HSE06 gives the P_Si-Ti_Hf complex in zircon-type HfSiO4 (charge -3, spin 1, about C1 symmetry, nucleus: O with 1 Si at 1.60 Å, 1 Ti at 2.10 Å and 1 Hf at 2.13 Å, 2.1 Å from the atom with the most spin) a principal component of A(¹⁷O) with the smallest absolute value of 4.93 MHz, a ¹⁷O HFC principal value A_ii (second largest in magnitude) of 5.37 MHz, an oxygen-17 hyperfine interaction tensor eigenvalue farthest from zero of 5.58 MHz and a core-polarisation term of the isotropic ¹⁷O HFCC of 0.24 MHz.

HSE06 gives Cr on Zr's site in monoclinic ZrO2 (P21/c) (charge -2, spin 2, about C1 symmetry, nucleus: O with 3 Zr at 2.06 to 2.18 Å, 2.8 Å from the atom with the most spin) a principal component of A(¹⁷O) with the smallest absolute value of -2.74 MHz, a ¹⁷O HFC principal value A_ii (second largest in magnitude) of -2.87 MHz, an oxygen-17 hyperfine interaction tensor eigenvalue farthest from zero of -5.35 MHz and a core-polarisation term of the isotropic ¹⁷O HFCC of 0.37 MHz.

HSE06 gives the Hf_Al-Si_Al complex in α-Al2O3 (R-3c) (charge -1, spin 1/2, about C3 symmetry, nucleus: O with 3 Al at 1.85 to 1.95 Å and 1 Si at 1.87 Å, 1.87 Å from the atom with the most spin, mean of 3 alike) (remark: this charge is never the stable one) a principal component of A(¹⁷O) with the smallest absolute value of -79.7 MHz, a ¹⁷O HFC principal value A_ii (second largest in magnitude) of -80.4 MHz, an oxygen-17 hyperfine interaction tensor eigenvalue farthest from zero of -118 MHz and a core-polarisation term of the isotropic ¹⁷O HFCC of 8.64 MHz.

HSE06 gives W_Hf in ordered Hf0.5Zr0.5O2 (Pc) (polar orthorhombic phase, Hf and Zr in alternate (001) planes, charge +1, spin 1/2, about C1 symmetry, nucleus: O with 1 W at 2.03 Å, 1 Hf at 2.09 Å and 1 Zr at 2.20 Å, 2.03 Å from the atom with the most spin) a principal component of A(¹⁷O) with the smallest absolute value of 4.07 MHz, a ¹⁷O HFC principal value A_ii (second largest in magnitude) of -6.10 MHz, an oxygen-17 hyperfine interaction tensor eigenvalue farthest from zero of 6.28 MHz and a core-polarisation term of the isotropic ¹⁷O HFCC of 0.82 MHz.